DFT results

* cesium barium manganese bromide (Cs<sub>2</sub>BaMnBr<sub>6</sub>) [P-3m1, #164]: r²SCAN CBM effective mass 1.54 m_0
* As1 Lu2 O8 V1 [I-4m2, #119]: GGA-PBEsol CBM effective mass 2.13 m_0
* Al2 As1 B1 P2 [I-4m2, #119]: r²SCAN CBM effective mass 0.34 m_0
* strontium aluminate (SrAl<sub>2</sub>O<sub>4</sub>) [P2<sub>1</sub>/m, #11]: GGA-PBEsol (remark: doubtful) CBM effective mass 0.43 m_0
* Cu2CdSiTe3Se [Cm]: GGA-PBEsol (remark: doubtful: the gap is so narrow that the bands may be inverted) CBM effective mass 0.05 m_0
* ordered Cs<sub>0.5</sub>Rb<sub>0.5</sub>AgBr<sub>0.5</sub>Cl<sub>1.5</sub> [Cm, #8]: GGA-PBEsol CBM effective mass 0.37 m_0
* Pb1 S3 Te1 Zn3 [Pm, #6]: GGA-PBEsol CBM effective mass 0.35 m_0
* strontium tantalum oxide (Sr<sub>3</sub>Ta<sub>2</sub>O<sub>8</sub>) [R-3m, #166]: GGA-PBEsol CBM effective mass 0.42 m_0
* NaInZrSe3 [P21/m]: r²SCAN CBM effective mass 0.87 m_0
* Cu2InAlSe3S [P1]: GGA-PBEsol CBM effective mass 0.07 m_0
* zirconium tin oxide (Zr<sub>5</sub>Sn<sub>3</sub>O<sub>16</sub>) [P1, #1]: r²SCAN CBM effective mass 0.60 m_0
* magnesium cadmium zinc sulfide (MgCdZn<sub>5</sub>S<sub>7</sub>) [R3m, #160]: SCAN+rVV10 CBM effective mass 0.20 m_0
* Ga4Al2Sb3As3 [P-4m2]: LAK CBM effective mass 0.09 m_0
* lead thiosilicate (Pb<sub>2</sub>SiS<sub>4</sub>) [Ama2, #40]: GLLB-SC CBM effective mass 1.07 m_0
* zirconium tin oxide (ZrSn<sub>2</sub>O<sub>6</sub>) [P-31m, #162]: GGA-PBEsol CBM effective mass 0.37 m_0
* KBa2BiO [P4/mmm]: BLYP+D3 CBM effective mass 0.10 m_0